Calculated properties

Compound & Symmetry & Case & Functional & Result \\
\hline
NbNiAs$_2$ & Pnma & - & r2SCAN & bulk modulus K 159 GPa \\
Bi$_2$Ge$_2$Se$_5$ & P-3m1 & - & HSEsol & computed smallest direct gap 0.74 eV; mass density 6.95 g/cm³; formation energy with respect to competing phases 32 meV atom⁻¹ \\
SrZn$_5$ & P6/mmm & - & isotropic Eliashberg theory in r2SCAN & isotropic Eliashberg T$_c$ 0.8 K \\
perovskite SrSnO$_3$ & Pnma & - & G0W0 from r2SCAN (with r2SCAN's spin-orbit coupling added) & computed G0W0+SOC direct band gap 4.15 eV; computed difference between the direct and fundamental band gaps (G0W0+SOC) 0.06 eV \\
Pd$_2$Cu$_5$Ga & Pbam & - & r2SCAN & electrical resistivity of a square nanowire 8 nm wide at 300 K (r2SCAN, with any SOC correction) 23.7 micro-ohm cm; Drude relaxation time at 300 K 26.8 fs; electrical resistivity due to phonon scattering at 77 K in the Ziman approximation, using r2SCAN with any correction for spin-orbit interaction 1.17 micro-ohm cm; r2SCAN plasma frequency 5.20 eV; relative increase in electron-phonon resistivity with temperature at 300 K in r²SCAN (spin-orbit correction included, if any) 0.355 % per K; resistivity anisotropy ρ$_{max}$/ρ$_{min}$ (r2SCAN, with any spin-orbit correction) 1.29 \\
ZnIn$_2$TeSe$_3$ & P2/m & - & r2SCAN+rVV10 & mass density 5.60 g/cm³; formation energy with respect to competing phases 28 meV atom⁻¹; E$_{coh}$ per atom 3.16 eV atom⁻¹ \\
Mn$_8$Rh & I4/mmm & - & r2SCAN & V/N 14.6 Å^3/atom \\
(112)-oriented Ni$_3$RhZn$_4$ surface & Pmmm & no spin & r2SCAN & surface energy γ 1.78 J/m^2 \\
Rb$_2$Cr$_2$O$_7$ & C2/c & - & r2SCAN & rigidity modulus 9 GPa; tensile modulus 24 GPa \\
SrCd & Pm-3m & - & r2SCAN & E$_{form}$ -0.34 eV atom⁻¹ \\
La$_3$RhSe$_2$ & C2/m & - & r2SCAN & magnetic moment 0.00 μB/atom \\
Pd$_5$InP & P4/mmm & - & r2SCAN & rigidity modulus 60 GPa; tensile modulus 160 GPa \\